RPBE on r2SCAN geometries run on In_Ta in a-Cu₅₀Ta₅₀, average over sites (remark: not checked against measurements; a learned potential made the glass; only 2 sites gave a value; sites were chosen for an easy hop of the host's atom) finished: binding energy to a neighbouring Ta vacancy (positive if they attract) = 0.44 eV, barrier to hop into a neighbouring Ta vacancy = 0.15 eV
r²SCAN run on P_Ta in a-Ta₄N₅, average over sites (remark: not checked against measurements; a learned potential made the glass; only 1 site gave a value; sites were chosen for an easy hop of the host's atom) finished: binding energy to a neighbouring Ta vacancy (positive if they attract) = -0.03 eV, activation energy of the vacancy hop relative to Ta's own (barrier difference less binding) = 0.43 eV